First-principles data

According to PBEsol, Sb_Hf in CaHfLa2O6 (R3, rhombohedral) (1 in every 4 substituted) has a substitution energy of 7.20 eV.